Within DFT (r2SCAN), the (010) surface of GaAl2B2N5 (Imm2) (14.3 Å film) is found to have an electron affinity of 1.8 eV. Within r2SCAN+D4, the (100) surface of alpha-thorium tetrachloride (12.9 Å thick layer) is found to have an electron affinity of 4.3 eV. Within HISS, the (100) surface of CaMnOS (Cmc21) (9.4 Å thick layer) (remark: not the ground state) is found to have an electron affinity of 2.0 eV. Within HSEsol, a freestanding sheet of Hf3S3Se2Te (R3) (layer count 1) is found to have an electron affinity of 4.8 eV. A sheet of SiBiTe3 was studied in DFT (LDA), where its electron affinity equals 4.3 eV. The (100) surface of LaAuO3 (P21/m) (7.6 Å film) was studied in r2SCAN+rVV10, where its electron affinity equals 2.4 eV. The (110) surface of BeGeSb2 (I-42d) (4.1 Å thick layer) was studied in MS-B86bl, where its electron affinity equals 4.3 eV. Within HSE06+D3, a freestanding sheet of CaBiBS4 (C2/m) (layer count 1) is found to have an electron affinity of 3.5 eV. Within DFT (r2SCAN), the (110) surface of Y2NiF8 (C2/m) (16.5 Å thick layer) is found to have an electron affinity of 2.3 eV. The (001) surface of RbReO4 (I41/a) (16.2 Å film) was studied in DFT-PBEsol, where its electron affinity equals 3.3 eV. Within DFT (LDA), the (11-20) surface of B4PAsSb2 (R3m) (8.7 Å thick layer) is found to have an electron affinity of 4.8 eV. The (110) surface of NiTaO4 (I41md) (4.6 Å thick layer) was studied in DFT-PBEsol, where its electron affinity equals 6.4 eV. Within DFT (r2SCAN), the (110) surface of ordered CdSe0.5Te0.5 (Pmn21) (8.0 Å thick layer) is found to have an electron affinity of 4.3 eV. Within HLE17, a freestanding sheet of InSbSe3 (P3m1) (2 monolayers) (remark: doubtful) is found to have an electron affinity of 5.6 eV. Within DFT-PBEsol, the (010) surface of In5PAsSb3 (Imm2) (4.5 Å thick layer) is found to have an electron affinity of 4.0 eV. Within hybrid DFT (HSE06), the (110) surface of Cu2HfS3 (C2/m) (10.8 Å film) is found to have an electron affinity of 4.3 eV.